Computed values

Within PBE+D3(BJ), a bismuth dopant on a tellurium site (Bi_Te) in Hf₂ZrSe₅Te (P3m1, #156) (1 out of 4) is found to have a substitution energy of 1.35 eV.